Computed values

formula; system; theory; remark; Ec,int from the path's maximum slope, forward direction [MV/cm]; Ec,int from the path's maximum slope, backward direction [MV/cm]
polar orthorhombic (Pca21) ZrO2 with Y on 6.25% of the cation sites and F on 3.12% of the anion sites; stress-free, one quasi-random Zr30Y2O62F2 cell, uniform polarization reversal with the polar and spacer layers swapping roles; r2SCAN+rVV10; "this method missed its lab check; real films switch at far lower fields"; 10.0; 6.4
wurtzite AlN doped with 8.33% Gd on the cation sites; (0001) film at +2% biaxial strain, one quasi-random Al44Gd4N48 cell, uniform polarization reversal through the layered hexagonal structure; DFT-r2SCAN; "the same calculation in r2SCAN+rVV10 missed its lab check; real films switch at far lower fields"; 28.1; 27.8
ZrO2 (polar orthorhombic Pca2₁) doped with Sc on 6.25% of the cation sublattice and charge-balanced by vacancies on 1.56% of O sites; (001) film at -3% biaxial strain, one quasi-random Zr30Sc2O63 cell, uniform polarization reversal through the tetragonal structure; DFT-PBEsol; "the same calculation in r2SCAN+rVV10 missed its lab check; real films switch at far lower fields"; 9.4; 9.1
Zn-Si co-doped wurtzite AlN with 25% Zn and 25% Si on the cation sites; stress-free, one quasi-random Al24Zn12Si12N48 cell, uniform polarization reversal through the layered hexagonal structure; r2SCAN+rVV10; "this method missed its lab check; real films switch at far lower fields"; 46.0; 44.2
polar o-ZrO2 co-doped on the cation sublattice with Sc (12.5%) and Ta (12.5%); stress-free, one quasi-random Zr24Sc4Ta4O64 cell, uniform polarization reversal through the tetragonal structure; DFT-r2SCAN; "the same calculation in r2SCAN+rVV10 missed its lab check; real films switch at far lower fields"; 10.9; 10.7
HfO2 (polar orthorhombic Pca2₁) doped with Sr on 3.12% of the cation sublattice and charge-balanced by vacancies on 1.56% of O sites; (111) film at +2% biaxial strain, one quasi-random Hf31SrO63 cell, uniform polarization reversal with oxygen crossing the cation planes, through Pbcm; DFT-PBEsol; "the same calculation in r2SCAN+rVV10 missed its lab check; real films switch at far lower fields"; 20.0; 17.9
polar orthorhombic (Pca21) HfO2 with La on 3.12% of the cation sites and Ta on 3.12% of the cation sites; stress-free, one quasi-random Hf30LaTaO64 cell, uniform polarization reversal with the polar and spacer layers swapping roles; DFT-PBEsol; "the same calculation in r2SCAN+rVV10 missed its lab check; another path to the same state is lower; real films switch at far lower fields"; 14.1; 15.1
wurtzite Al0.75Sc0.25N doped with 16.7% La on the cation sites; (0001) film at -2% biaxial strain, one quasi-random Al28Sc12La8N48 cell, uniform polarization reversal through the layered hexagonal structure; r2SCAN+rVV10; "this method missed its lab check; real films switch at far lower fields"; 36.5; 40.3